With G0W0@ωB97X-D3(BJ)//ωB97X-D3(BJ), we obtain for gaseous ZrCl3Br (name: bromotrichlorozirconium) (remark: not checked against measurements) a binding energy of occupied level 7 counted down from the HOMO, degenerate levels counted once of 24.9 eV and a binding energy of occupied level 8 counted down from the HOMO, degenerate levels counted once of 39.0 eV. With rev-vdW-DF2, we obtain for an ordered monolayer of the sulfonic acid C8H18O3S (R-SO3H → RSO3* + H*, R = octyl, H* on a surface anion) on bare rutile TiO2(110) (coverage 5.23 molecules nm⁻², 2 per surface cell) (remark: this kind of calculation missed its lab check; sensitive to the slab's thickness; such tilts were far too large; not every molecule is bonded to the surface; protons moved, so the layer isn't quite the equation's product) an average tail tilt angle from the surface normal of 21.5 deg. Calculations on C on N's site next to Hf on Al's site in wurtzite AlN (P63mc) (in its lowest form at each charge) with DD-r2SCAN (remark: not checked against measurements) yield a lowest eigenvalue of the elastic dipole tensor in charge state +1, with the Fermi level at the VBM (positive for lattice expansion) of 13.2 eV, an elastic dipole P_mid (intermediate eigenvalue, positive for outward expansion of the crystal), charge +1, EF = VBM of 16.0 eV and a largest eigenvalue of the defect force-dipole tensor at charge +1, with the Fermi level at the valence band edge (positive when the defect expands the lattice) of 16.0 eV. With harmonic transition-state theory on RPBE//rev-vdW-DF2, we obtain for the reaction NiCl2* + H* → NiCl* + HCl* on Ni-terminated δ-Ni2Si(100) (axes b < a < c) precovered with 11.5 H per nm² (in-plane cell area 1.05 nm²) (remark: an adsorbed state may be short-lived; the layer rearranges into a higher form than its reference, and a lower one may exist; the path's real top is probably higher; only an estimate, as no saddle converged) a 300 °C reverse rate constant per site at unit coverages, log10(k/s⁻¹) of 5.1.